{"formula": "Rh3Co2Ni", "sg": "R32, no. 155", "xc": "LDA (VWN)", "remark": "doubtful: it includes the strain energy of another functional's geometry", "RhCo–RhNi mixing energy (P-6m2 endmembers as reference) [meV atom⁻¹]": -3.636}